Calculated properties

PtVO4 [Cmmm, orthorhombic] was studied in r2SCAN+U, where its density equals 8.29 g/cm3 and its energy relative to competing phases equals 6 meV per atom.
TaVO4 [I41md] was studied in r2SCAN+U, where its density equals 7.38 g/cm3 and its energy relative to competing phases equals -46 meV per atom.
SrNd2O4 [Fd-3m] was studied in r2SCAN, where its density equals 5.60 g/cm3 and its energy relative to competing phases equals 51 meV per atom.
Th2PbC [R-3m] was studied in r2SCAN, where its density equals 11.09 g/cm3, its energy relative to competing phases equals 8 meV per atom, its crystal binding energy relative to isolated atoms equals 6.07 eV atom⁻¹ and its density of states at the Fermi level equals 0.50 per eV per atom.